DFT results

At the MACE-MPA-0 (machine-learned potential) level, AlIn3P3As (Amm2) shows an energy of mixing from In4P3As and Al4P3As in the Amm2 structure of 22.17 meV/atom.